Simulation summary

- clean InAs(111)B-(2×2) surface, reaction InCH3(g) → InCH3* (adsorption of a growth species), 1.92 nm² supercell: rev-vdW-DF2//r2SCAN+rVV10 (remark: not checked against measurements; includes a rearrangement of the surface) adsorbate binding energy Eb (negative if bound) -1.34 eV
- atomic S on the N-terminated ε-TaN(10-11) surface, lowest-energy site at a coverage of 1.2 S/nm²: rev-vdW-DF2 (remark: this method missed its lab check on pure metals) adsorption energy of S relative to H2S(g) − H2(g) (negative = exothermic) -3.08 eV
- surface-bound atomic phosphorus on rhodium (111), lowest-energy site at a coverage of 1.8 P/nm²: RPBE on rescaled rev-vdW-DF2 geometries (remark: the same calculation in rev-vdW-DF2 missed its lab check on pure metals) adsorption energy of P relative to gas-phase PH3 − 3/2 H2 (negative = exothermic) -1.82 eV
- one Ne atom + free-standing SV graphene (one C vacancy): HSE06-D3(BJ) on r2SCAN+rVV10 geometries (remark: r2SCAN+rVV10 missed its lab check on the few such cases measured) adsorption energy E_ads in the physisorbed state (negative when bound) -0.030 eV